| Crystal | Case | Method | Remark | CTL (0/-1) relative to the m-HfO$_{2}$ VBM [eV] |
|---|---|---|---|---|
| near-interface V_O–H defect in the m-HfO$_{2}$(001)/a-SiO$_{2}$ stack | 2.5 Å into the monoclinic HfO2 from interface 1 | HISS | one site in one model; a metastable level in HSE06; includes a wider rearrangement of the stack; the same calculation in HSE06 missed its lab check | 5.13 |